Calculated properties

crystal  space group  method  elastic-constant Debye temperature T_D [K]
HfTiPt2W2  Imm2  HSE03  296.4
PbSi4O9  C2  PBEsol  569.6
YInS2  R-3m  PBEsol  280.9
Be2CdZnTe4  I-4  PBEsol  245.8
Ag2MgGeS2Se2  Fmm2  PBEsol  212.9
InBiSb2O6  Pc  PBEsol  208.8
Cr2MoRh6Pt3  C2/m  SevenNet-0 (machine-learned potential)  302.2
WMo2Pt  Ama2  PBEsol  346.3
Nb3W5  Pmm2  PBEsol  303.2
CaPdGaGe  R3m  PBEsol  262.6
TiMo2Ni9  Fmmm  PBEsol  501.6
Ge3C  R-3m  r2SCAN  437.5
Pt3S2Se2Te2  Cm  PBEsol  238.2
Zr2TaRu6Zn3  Cmmm  PBEsol  386.6
Sr2PbS3  P-3m1  PBEsol  284.0
MgGeN2  R-3m  LDA  849.9